## Nb2 Sb4 Si4 Ta1 W1 [No. 107]
GGA-PBEsol results
E_form: -0.36 eV atom⁻¹

## Ga2 S6 Sr3 [No. 139]
LAK results
remark: doubtful: it includes the strain energy of another functional's geometry
E_form: -1.60 eV atom⁻¹